r²SCAN+rVV10 predicts that one Pd atom on free-standing graphene with a divacancy whose 4 rim atoms are replaced by N and O in turn (at the transition state for passing through) (remark: the spin state depends on the k-mesh) has a Hirshfeld magnetic moment of Pd of 0.73 Bohr magnetons and a net magnetic moment (spin) of 1 Bohr magnetons.